Computed values

SnGeSi₄ (P-3m1) was studied in SevenNet-l3i5 (machine-learned potential), where its G_VRH equals 34.86 GPa, its VRH Young's modulus equals 90.31 GPa, its elastic modulus C11 equals 127.4 GPa, its elastic modulus C12 equals 53.41 GPa, its elastic modulus C13 equals 44.96 GPa and its elastic modulus C33 equals 120.8 GPa. Hf₃RhCo₄Ir₄ (P2/m) was studied in PET-OMat-S (machine-learned potential), where its bulk modulus B0 equals 212 GPa. Within SevenNet-0+D3(BJ) (machine-learned potential), Cd₄Sn₄PNAs₆ (P1) is found to have a V/N of 26.0 Å^3/atom. Within LDA, C₄Br₆ (C2/m) (remark: without LO-TO splitting) is found to have a highest Γ-point phonon frequency of 2230 cm-1. Within r2SCAN+D3(BJ)-ATM, BaSr3Pt4Te4 (C2/m) (-1% uniaxial strain along [010]) is found to have an energy relative to the unstrained structure of 0.689 meV/atom and a uniaxial normal stress (compression negative) of -0.867 GPa. Within LAK, Pb₃SnSe₄ (I4/mmm) is found to have a ΔHf of -0.61 eV per atom. B20 MnSi (P = 10 GPa) was studied in PBEsol, where its DOS within ~0.2 eV of EF equals 0.746 states/eV per atom, its spin polarisation near the Fermi level equals -21.47 % and its highest spin moment of any atom equals 0.846 μ_B. In the lab, MnSi (B20, P213) at ambient pressure shows an ordered moment of 0.4 μB (for Mn, approximate, helical ordered state). MgLu3Rh3Zn2 (Amm2) was studied in r2SCAN, where its calculated density equals 9.874 g/cm³, its avg. NN distance rNN equals 2.686 Å, its unit-cell edge length a equals 3.847 Å, its unit-cell parameter b equals 12.26 Å, its c equals 7.053 Å and its average distance from the Lu site to its 11 nearest neighbors equals 3.025 Å. HfO₂ (Pa-3) was studied in HSE06, where its effective mass of electrons equals 0.65 m_0. Within WC, Mn5Fe4Rh (P4/mmm) is found to have a V/N of 11.3 Å^3/atom. Within PET-OMat-S (machine-learned potential), KVBr₆ (F-43m) is found to have a bulk modulus B0 of 7 GPa. MgHf₂Ni₉ (P4/mmm) (biaxially strained by +1.6% in the (001) plane) was studied in BEEF-vdW, where its magnetization M equals 0.07 μB per atom. Within rev-vdW-DF2, La₂PBr₂ (P-3m1) is found to have a DOS within ~0.2 eV of EF of 0.364 states/eV per atom. Within r2SCAN0, Sr₄Bi₂S (I4/mmm) is found to have a theoretical bandgap energy of 1.76 eV. Within PET-MAD-S 1.6 (machine-learned potential), Sn3Cd2SeTe4 (R3m) is found to have a ΔHf of -0.36 eV per atom. Zr₁₀CrW (P-1) (+1.6% biaxial strain parallel to (001), zero out-of-plane strain) was studied in PBEsol, where its DOS within ~0.4 eV of EF equals 1.397 states/eV per atom, its energy relative to the unstrained structure equals 7.817 meV/atom and its mean biaxial stress (tension positive) equals 3.632 GPa.